First-principles data

RPBE//rev-vdW-DF2 predicts that the dissociation of adsorbed CH3CH2I into adsorbed CH2CH2I and H on Br-precovered Mo(110) (5.3 Br atoms per nm²) (simulation cell of 1.12 nm² in the surface plane) (remark: the layer rearranges into a higher form than its reference, and a lower one may exist; the saddle is mainly another motion than the bond's breaking; further bonds break past the saddle; the reactant is unbound in this method, so this means little; the top lies below the separated reactants or products) has an energy barrier for the surface reaction from the adsorbed initial state of 0.43 eV.